Computed values

LiIr3 (space group Imm2, no. 44) by PBEsol (remark: not checked against measurements) => square of the intraband plasma energy along the a axis 56.6 eV², bb component of the squared intraband plasma frequency, (ħω_p,bb)² 21.8 eV², squared Drude plasma frequency (ħω_p)² along c 31.0 eV²
CaNiIn4 (space group Cmcm, no. 63) by r2SCAN (remark: not checked against measurements) => square of the intraband plasma energy along the a axis 36.0 eV², bb component of the squared intraband plasma frequency, (ħω_p,bb)² 17.8 eV², squared Drude plasma frequency (ħω_p)² along c 24.5 eV²
Lu2Ni2Al (space group Immm, no. 71) by RPBE (remark: not checked against measurements) => square of the intraband plasma energy along the a axis 28.9 eV², bb component of the squared intraband plasma frequency, (ħω_p,bb)² 7.79 eV², squared Drude plasma frequency (ħω_p)² along c 15.8 eV²